Simulation summary

Calculations on 4H-germanium (P63/mmc) (ε_biax = +3.6% in the (11-20) plane) with Tersoff (force field) yield a softest optical mode frequency at q = 0 (negative if unstable) of 73.63 1/cm.
Calculations on Co2PtPd (P4/mmm) with r2SCAN yield a softest optical mode frequency at q = 0 (negative if unstable) of 115.5 1/cm.